- amorphous InGaZnO4 (cooled at 3 K/ps), O atom (bonded to 1 In and 2 Ga at 1.81 to 2.10 Å), defect-free, quenched sample 3: r2SCAN with semicore states (remark: such values missed their lab check; a learned potential made the glass) quadrupole coupling C_Q of ¹⁷O 3.68 MHz